Simulation summary

Crystal  Functional  r(Mo-N), leaving ligand, reactant geometry [Å]  Summed Wiberg-Mayer bond order to the departing ligand  Relaxed force constant (1/compliance constant) of the scissile bond [N/m]  Atoms-in-molecules (AIM) charge on the leaving ligand in the reactant [e]  Vertical electronic dissociation energy (unrelaxed fragments) [kJ mol⁻¹]
gas-phase reaction Mo(MeCp)(CO)2(NO) → Mo(MeCp)(CO)2 + NO  PBE0-D3(BJ)  1.800  1.51  521  -0.49  363
gas-phase reaction MoF5(NHtBu) → MoF5 + NHtBu  PBE0-D3(BJ)  1.912  1.19  376  -0.13  329